crystal & space group & method & r2SCAN gap with the coupling [eV] \\
\hline
Zn2SnGeAs4 & I-4 & r2SCAN+SOC & 0.38 \\